DFT results

| formula | symmetry | system | functional | remark | result |
|---|---|---|---|---|---|
| previously adsorbate-free (110) face of rutile-structure TiO2 in which 2 fluorine atoms take the place of each of 1.7 oxygen atoms per nm² | - | reaction O(surface) + 2 HF(g) → 2 F(surface) + H2O(g), 1.15 nm² cell | HSE06//r²SCAN+rVV10 | not checked against measurements; a rebuilt layer, which a real surface needn't reach; sensitive to the slab's thickness | mean reaction energy between zero coverage and this coverage -1.74 eV; average reaction energy from 0.9 per nm² to this coverage -1.66 eV |
| gas-phase reaction Hf(SiCl3)(NMe2)3 → Hf(NMe2)3 + SiCl3 | - | - | PBE0-D3(BJ) | not checked against measurements | ΔH_diss(298 K) of the bond 331.3 kJ/mol; entropy of reaction, ΔS_rxn (T = 298 K, P = 1 bar) 192 J/(mol K) |
| SiO2(101) (α-cristobalite, 4.9 single SiOH/nm²) | - | reaction BuSH → SBu* + H* (by S-H scission, opening one of the surface's Si-O bonds; BuSH = butanethiol), 1.63 nm² cell, gas at 10 Pa | transition-state theory on r²SCAN+rVV10 | this method missed its lab check on sticking probabilities; with estimated vibrations | log10 of the forward prefactor in s⁻¹ at 250 °C, with the adsorbed state as the initial state 11.7; log10 of the surface reaction rate constant relative to the adsorbed state, k in s⁻¹, T = 250 °C -5.6 |
| initially clean asymmetric-dimer Si(100)-p(2×2) with HBr added to a coverage of 1.7 × 10¹⁴ cm⁻² | - | recoil ejection of Br from the surface, kick along the outward normal to the Br atom, which has 1 Br-Si bond to the surface and is outermost, 1.18 nm² cell at 0 K | DFT-r2SCAN | on a coarse k-mesh that may miss the band edges | theoretical band-gap energy of the slab before the impulse is applied 0.78 eV |
| an extra Mg atom in amorphous LaAlO3 | - | mean over cells' lowest sites | DFT-r2SCAN | not checked against measurements; a learned potential made the glass; charge or spin leaves the guest in some cells; a charge between them is left out, as it didn't stay on the guest | (2+/0) CTL above the VBM 3.83 eV |
| amorphous form of InGaZnO4 | - | O atom (bonded to 2 In, 1 Ga and 1 Zn at 1.89 to 2.36 Å), defect-free, quenched sample 1 | LAK on r²SCAN geometries | such values missed their lab check; a learned potential made the glass | nuclear quadrupole coupling constant C_Q of ¹⁷O 1.51 MHz |
| gaseous Ir(SiH2Cl)(C2H4)CpCl | - | - | ωB97X-D3(BJ) | - | electric dipole moment 5.64 D |
| gaseous ZrCl3(O2CH) | - | name: trichloro(formato)zirconium | binary-encounter-Bethe (BEB) theory on Hartree-Fock orbitals with an ωB97M-V threshold | not checked against measurements; Hartree-Fock's electronic state may differ from DFT's | Maxwellian-averaged ionization rate coefficient at an electron temperature of 2 eV 1.7e-16 m³/s; Maxwellian-averaged ionization rate coefficient at an electron temperature of 3 eV 2e-15 m³/s; Maxwellian-averaged ionization rate coefficient at an electron temperature of 5 eV 1.6e-14 m³/s; Maxwellian-averaged ionization rate coefficient at an electron temperature of 10 eV 9.8e-14 m³/s |
| surface step CH3CH2OH* + Cl* → CH3CH2O* + HCl* on the (111) face of copper | - | - | RPBE//rev-vdW-DF2 | not checked against measurements | ΔE_rxn (species adsorbed separately) 0.95 eV |
| amorphous multicomponent oxide with In, Ga and Zn cations in a mole ratio of 3:1:1 | - | O atom (bonded to 2 In, 1 Ga and 1 Zn at 1.99 to 2.18 Å), defect-free, quenched sample 1 | DFT-r2SCAN | such values missed their lab check; a learned potential made the glass | nuclear quadrupole coupling constant C_Q of ¹⁷O 2.36 MHz; EFG asymmetry parameter η 0.86 |
| monoclinic HfO2 | P21/c | N migration by the vacancy mechanism, path: the lowest for long-range travel along one line, on O's site, paired with a vacancy of O, charge +1 | DFT-PBEsol | a rival form or path lies close; not checked against measurements | lowest principal value of the elastic dipole difference, saddle point minus orientation-averaged ground state (positive = expansive) -8.0 eV; middle eigenvalue of ΔP = P_saddle − ⟨P_ground state⟩, with ⟨ ⟩ the average over orientations (positive for lattice expansion) -2.9 eV; largest eigenvalue of ΔP_ij = P_ij(saddle) − ⟨P_ij(ground state)⟩ averaged over orientations (positive for lattice expansion) 2.2 eV |
| homogeneous gas-phase protolytic reaction between WOF4 and HCl producing WOClF3 and HF | - | - | transition-state theory with Eckart tunneling on ωB97M-V//ωB97X-D3(BJ) | this method missed its lab check on rates | base-10 logarithm of the high-pressure-limit probability of reaction per collision at 100 °C -10.9; base-10 logarithm of the high-pressure-limit probability of reaction per collision at 200 °C -9.4; base-10 logarithm of the high-pressure-limit probability of reaction per collision at 300 °C -8.4; base-10 logarithm of the high-pressure-limit probability of reaction per collision at 400 °C -7.7 |